vdW-DF3-opt2 gives Cs2NaAlP2 (space group Ibam, #72) a total magnetic moment per atom of 0.0 μB/atom.